bare Ge(100) slab with p(2×2) dimer buckling, surface Ge atom (bonded to 3 Ge, and to C of the adsorbate; 0.4 Å below the adsorbate-free surface's top heavy atom) beside intact adsorbed hexafluorobutadiene, adsorption density 0.78 nm⁻²
functional: r²SCAN on r²SCAN+rVV10 geometries
Bader effective charge of germanium in the ground state: 0.27 e
final-state Bader charge of Ge, including the core-hole charge: -0.01 e

Ge interstitial in a-W4N, relaxed from the largest voids, site-averaged
functional: r²SCAN
remark: a learned potential made the glass
q_Bader(Ge) at the energy minimum: -0.35 e
atoms-in-molecules (AIM) volume of Ge at its stable site: 14.5 Å³
atomic magnetic moment of Ge at a local energy minimum: 0 μB
d_min(Ge–X) at rest, X = any neighbouring atom: 2.38 Å